DFT results

At the r²SCAN level, the substitutional-interstitial W-N pair (W on the Mo site) in molybdenum in Im3̄m (cell with 108 lattice sites, defect–defect distance 4.85 Å, 1 bridging host atom, N 6-fold coordinated to Mo) shows a shortest N-Mo interatomic distance of 1.94 Å.
At the r²SCAN level, N migration by the interstitial mechanism in Mo2C in Pbcn (at rest N takes a site of C and pushes that atom out, at the highest saddle for diffusion along [001], N next to 4 Mo) shows a shortest N-Mo interatomic distance of 1.89 Å, a distance from N to the nearest ideal Mo lattice site of 1.48 Å and a jump length λ of the nitrogen atom of 1.60 Å.